Crystal, Space group, System, Method, Remark, Average transverse strain [%]
Ag1 Ti2, "I4/mmm, #139", "ε_[001] = -0.75%, uniaxial", r2SCAN, -, 0.319
Al1 Ga3 S2 Se2, "P3m1, #156", "ε_[11̄00] = +1.2%, uniaxial", HSE06+D3, -, -0.228
Mn2FePtPd2, P4mm, -1.5% uniaxial strain along [110], r2SCAN, not the ground state, 0.581
Zr2RuGe2, P4/mbm, +0.5% uniaxial strain along [110], r2SCAN, -, -0.132